compound	space group	case	functional	remark	electron affinity [eV]
monoclinic GeBiSbTe4	P21/m, #11	2D slab, 2 monolayers	DFT-LDA	-	4.39
germanium disulfide (GeS2)	-	neutral Ge-on-S antisite defect in a sheet, 36-site supercell	PBE+D3(BJ)	doubtful	4.42